First-principles data

| Compound | Case | Method | Remark | Result |
|---|---|---|---|---|
| amorphous Ga-Zn-O with Ga:Zn = 2:1 | Ga atom (bonded to 4 O; 3.80 Å from the defect) at an O vacancy (charge 0; the missing O was bonded to 2 Ga and 1 Zn; nearest metals Ga at 1.4 Å, Ga at 1.7 Å, Zn at 2.1 Å, Ga at 3.5 Å and Ga at 3.8 Å) | r2SCAN meta-GGA | such values missed their lab check; a learned potential made the glass | ⁷¹Ga quadrupolar coupling constant C_Q -12.3 MHz; electric field gradient asymmetry parameter 0.79 |
| amorphous In-Ga-O with In:Ga = 1:5 | Ga atom (bonded to 4 O at 1.82 to 1.86 Å), undefected host, quenched structure no. 4 | LAK on r²SCAN geometries | such values missed their lab check; a learned potential made the glass | ⁷¹Ga quadrupolar coupling constant C_Q 27.5 MHz |
| amorphous Ga-Zn-O with Ga:Zn = 5:1 | Ga atom (bonded to 4 O and 1 H; to 4 O without the defect; 1.57 Å from the defect) at an O vacancy holding one H (charge +1; as H on metal; the missing O was bonded to 3 Ga; nearest metals Ga at 1.6 Å, Ga at 1.9 Å, Ga at 2.3 Å, Ga at 3.2 Å and Ga at 3.6 Å) | HSE06 on r²SCAN geometries | such values missed their lab check; a learned potential made the glass; includes a lasting rearrangement of the glass | ⁷¹Ga quadrupolar coupling constant C_Q -26.4 MHz |
| am-Ga$_2$O$_3$ | Ga atom (bonded to 5 O; 3.66 Å from the defect) at an O vacancy (charge +2; the missing O was bonded to 3 Ga; nearest metals Ga at 1.6 Å, Ga at 2.1 Å, Ga at 2.2 Å, Ga at 3.1 Å and Ga at 3.3 Å) | LAK on r²SCAN geometries | such values missed their lab check; a learned potential made the glass; includes a lasting rearrangement of the glass | ⁷¹Ga quadrupolar coupling constant C_Q 5.4 MHz |